Computed values

crystal & symmetry & system & theory & remark & isotropic ¹⁷O hyperfine coupling a [MHz] & axial ¹⁷O hyperfine coupling b (A∥ = a + 2b) [MHz] \\
\hline
HfO2 & Pca21 & Mg on Hf's site next to a vacancy of O, charge +1, spin 1/2, on the O site with 3 Hf at a mean 2.10 Å, about C1 symmetry, nucleus: O with 2 Hf at 2.14 to 2.24 Å and 1 Mg at 2.24 Å, with the most spin & r²SCAN on HSE06 geometries & this charge is never the stable one; the electron may be partly the host's own; in a test radical the isotropic part was over 25% off the all-electron value & -92.1 & -114 \\